Simulation summary

At the r²SCAN level, Th3N4 in R-3m, rhombohedral (at a temperature of 300 K) shows a frequency at which the normalised accumulated lattice thermal conductivity for 100 nm crystallites reaches 50% of 69 cm^-1 and a frequency at which the normalised accumulated lattice thermal conductivity for 100 nm crystallites reaches 90% of 321 cm^-1.
At the r²SCAN+U level, rhombohedral perovskite LaCrO3 (at a temperature of 600 K) shows a frequency at which the normalised accumulated lattice thermal conductivity for 100 nm crystallites reaches 50% of 189 cm^-1 and a frequency at which the normalised accumulated lattice thermal conductivity for 100 nm crystallites reaches 90% of 410 cm^-1.
At the r²SCAN level, AuGaCr4S8 in F-43m, cubic (at a temperature of 600 K) shows a frequency at which the normalised accumulated lattice thermal conductivity for 100 nm crystallites reaches 50% of 114 cm^-1 and a frequency at which the normalised accumulated lattice thermal conductivity for 100 nm crystallites reaches 90% of 207 cm^-1.
At the r²SCAN+rVV10 level, SrGaAlSe4 in P4/nbm, tetragonal (at a temperature of 600 K) shows a frequency at which the normalised accumulated lattice thermal conductivity for 100 nm crystallites reaches 50% of 52 cm^-1 and a frequency at which the normalised accumulated lattice thermal conductivity for 100 nm crystallites reaches 90% of 144 cm^-1.
According to r²SCAN+U, Mn2Ta2O7 in C2/m (at 300 K) has a frequency at which the normalised accumulated lattice thermal conductivity for 100 nm crystallites reaches 50% of 62 cm^-1 and a frequency at which the normalised accumulated lattice thermal conductivity for 100 nm crystallites reaches 90% of 355 cm^-1.
At the r²SCAN+U level, VO(SeO3) in P21/c (at 600 K) shows a frequency at which the normalised accumulated lattice thermal conductivity for 100 nm crystallites reaches 50% of 83 cm^-1 and a frequency at which the normalised accumulated lattice thermal conductivity for 100 nm crystallites reaches 90% of 911 cm^-1.
At the r²SCAN level, CaMg5Se6 in C2/m (at 300 K) shows a frequency at which the normalised accumulated lattice thermal conductivity for 100 nm crystallites reaches 50% of 80 cm^-1 and a frequency at which the normalised accumulated lattice thermal conductivity for 100 nm crystallites reaches 90% of 142 cm^-1.
According to r²SCAN+rVV10, BaSrMgAsP in Cmc21 (at 600 K) has a frequency at which the normalised accumulated lattice thermal conductivity for 100 nm crystallites reaches 50% of 49 cm^-1 and a frequency at which the normalised accumulated lattice thermal conductivity for 100 nm crystallites reaches 90% of 168 cm^-1.
According to r²SCAN, La2RhCuAs2O2 in P-4m2, tetragonal (at a temperature of 300 K) has a frequency at which the normalised accumulated lattice thermal conductivity for 100 nm crystallites reaches 50% of 114 cm^-1 and a frequency at which the normalised accumulated lattice thermal conductivity for 100 nm crystallites reaches 90% of 379 cm^-1.
At the r²SCAN+U level, Al2CrO5 in C2/c, monoclinic (at a temperature of 600 K) shows a frequency at which the normalised accumulated lattice thermal conductivity for 100 nm crystallites reaches 50% of 146 cm^-1 and a frequency at which the normalised accumulated lattice thermal conductivity for 100 nm crystallites reaches 90% of 400 cm^-1.
According to r²SCAN+U, NiCoGeO4 in Imma, orthorhombic (at a temperature of 300 K) has a frequency at which the normalised accumulated lattice thermal conductivity for 100 nm crystallites reaches 50% of 121 cm^-1 and a frequency at which the normalised accumulated lattice thermal conductivity for 100 nm crystallites reaches 90% of 240 cm^-1.
According to r²SCAN, Rb2Zn3S4 in Ibam, orthorhombic (at a temperature of 300 K) has a frequency at which the normalised accumulated lattice thermal conductivity for 100 nm crystallites reaches 50% of 47 cm^-1 and a frequency at which the normalised accumulated lattice thermal conductivity for 100 nm crystallites reaches 90% of 131 cm^-1.
At the r²SCAN level, Ti3Ni4Bi4 in I-42m, tetragonal (at a temperature of 600 K) shows a frequency at which the normalised accumulated lattice thermal conductivity for 100 nm crystallites reaches 50% of 53 cm^-1 and a frequency at which the normalised accumulated lattice thermal conductivity for 100 nm crystallites reaches 90% of 108 cm^-1.
At the r²SCAN+rVV10 level, Cu2BeSiTe4 in I-42m, tetragonal (at a temperature of 600 K) shows a frequency at which the normalised accumulated lattice thermal conductivity for 100 nm crystallites reaches 50% of 52 cm^-1 and a frequency at which the normalised accumulated lattice thermal conductivity for 100 nm crystallites reaches 90% of 91 cm^-1.
According to r²SCAN, ScAlTeO6 in P-31c (at 300 K) has a frequency at which the normalised accumulated lattice thermal conductivity for 100 nm crystallites reaches 50% of 120 cm^-1 and a frequency at which the normalised accumulated lattice thermal conductivity for 100 nm crystallites reaches 90% of 302 cm^-1.
According to r²SCAN, InVO4 in Pnc2, orthorhombic (at a temperature of 300 K) has a frequency at which the normalised accumulated lattice thermal conductivity for 100 nm crystallites reaches 50% of 90 cm^-1 and a frequency at which the normalised accumulated lattice thermal conductivity for 100 nm crystallites reaches 90% of 302 cm^-1.
According to r²SCAN, ZnSe in R3m, rhombohedral (at a temperature of 300 K) has a frequency at which the normalised accumulated lattice thermal conductivity for 100 nm crystallites reaches 50% of 67 cm^-1 and a frequency at which the normalised accumulated lattice thermal conductivity for 100 nm crystallites reaches 90% of 126 cm^-1.
At the r²SCAN level, BaGaSnH in P3m1, trigonal (at a temperature of 600 K) shows a frequency at which the normalised accumulated lattice thermal conductivity for 100 nm crystallites reaches 50% of 62 cm^-1 and a frequency at which the normalised accumulated lattice thermal conductivity for 100 nm crystallites reaches 90% of 97 cm^-1.
According to r²SCAN, wurtzite-stannite Cu2ZnGeS4 in Pmn2_1, orthorhombic (at a temperature of 600 K) has a frequency at which the normalised accumulated lattice thermal conductivity for 100 nm crystallites reaches 50% of 50 cm^-1 and a frequency at which the normalised accumulated lattice thermal conductivity for 100 nm crystallites reaches 90% of 96 cm^-1.
According to r²SCAN+U, NiInTeO6 in P4_2nm, tetragonal (at a temperature of 300 K) has a frequency at which the normalised accumulated lattice thermal conductivity for 100 nm crystallites reaches 50% of 96 cm^-1 and a frequency at which the normalised accumulated lattice thermal conductivity for 100 nm crystallites reaches 90% of 231 cm^-1.
According to r²SCAN+rVV10, Ba2ZnSbN in P2_1/m, monoclinic (at a temperature of 300 K) has a frequency at which the normalised accumulated lattice thermal conductivity for 100 nm crystallites reaches 50% of 51 cm^-1 and a frequency at which the normalised accumulated lattice thermal conductivity for 100 nm crystallites reaches 90% of 111 cm^-1.
At the r²SCAN level, LuBi2O4Br in P4/mmm, tetragonal (at a temperature of 600 K) shows a frequency at which the normalised accumulated lattice thermal conductivity for 100 nm crystallites reaches 50% of 66 cm^-1 and a frequency at which the normalised accumulated lattice thermal conductivity for 100 nm crystallites reaches 90% of 335 cm^-1.
At the r²SCAN level, MgCdZn2O4 in I-42m, tetragonal (at a temperature of 300 K) shows a frequency at which the normalised accumulated lattice thermal conductivity for 100 nm crystallites reaches 50% of 70 cm^-1 and a frequency at which the normalised accumulated lattice thermal conductivity for 100 nm crystallites reaches 90% of 166 cm^-1.
According to r²SCAN, Ag6SiO4(SeO4) in I4_1/amd, tetragonal (at a temperature of 300 K) has a frequency at which the normalised accumulated lattice thermal conductivity for 100 nm crystallites reaches 50% of 41 cm^-1 and a frequency at which the normalised accumulated lattice thermal conductivity for 100 nm crystallites reaches 90% of 275 cm^-1.
According to r²SCAN+rVV10, K4HgP2 in R-3m, rhombohedral (at a temperature of 300 K) has a frequency at which the normalised accumulated lattice thermal conductivity for 100 nm crystallites reaches 50% of 34 cm^-1 and a frequency at which the normalised accumulated lattice thermal conductivity for 100 nm crystallites reaches 90% of 114 cm^-1.
According to r²SCAN+U, TbCoO3 in Pnma (at 300 K) has a frequency at which the normalised accumulated lattice thermal conductivity for 100 nm crystallites reaches 50% of 85 cm^-1 and a frequency at which the normalised accumulated lattice thermal conductivity for 100 nm crystallites reaches 90% of 298 cm^-1.
At the r²SCAN level, AgRuTeO6 in P-31c, trigonal (at a temperature of 600 K) shows a frequency at which the normalised accumulated lattice thermal conductivity for 100 nm crystallites reaches 50% of 65 cm^-1 and a frequency at which the normalised accumulated lattice thermal conductivity for 100 nm crystallites reaches 90% of 284 cm^-1.
At the r²SCAN+rVV10 level, Ge2SeS in R3m, rhombohedral (at a temperature of 300 K) shows a frequency at which the normalised accumulated lattice thermal conductivity for 100 nm crystallites reaches 50% of 72 cm^-1 and a frequency at which the normalised accumulated lattice thermal conductivity for 100 nm crystallites reaches 90% of 110 cm^-1.
According to r²SCAN+U, CoInGaO4 in Imma (at 600 K) has a frequency at which the normalised accumulated lattice thermal conductivity for 100 nm crystallites reaches 50% of 85 cm^-1 and a frequency at which the normalised accumulated lattice thermal conductivity for 100 nm crystallites reaches 90% of 225 cm^-1.
According to r²SCAN, K2PbO3 in P6_3/mcm, hexagonal (at a temperature of 300 K) has a frequency at which the normalised accumulated lattice thermal conductivity for 100 nm crystallites reaches 50% of 61 cm^-1 and a frequency at which the normalised accumulated lattice thermal conductivity for 100 nm crystallites reaches 90% of 161 cm^-1.
At the r²SCAN level, NdP5 in P2_1/m, monoclinic (at a temperature of 600 K) shows a frequency at which the normalised accumulated lattice thermal conductivity for 100 nm crystallites reaches 50% of 67 cm^-1 and a frequency at which the normalised accumulated lattice thermal conductivity for 100 nm crystallites reaches 90% of 160 cm^-1.
According to r²SCAN, orthorhombic Cu2ZnSiSe4 (at a temperature of 300 K) has a frequency at which the normalised accumulated lattice thermal conductivity for 100 nm crystallites reaches 50% of 42 cm^-1 and a frequency at which the normalised accumulated lattice thermal conductivity for 100 nm crystallites reaches 90% of 91 cm^-1.